First-principles data

- LaSeO3Cl (P21/m): DFT-HSE06 avg. NN distance at the Cl site (2 neighbors) 2.859 Å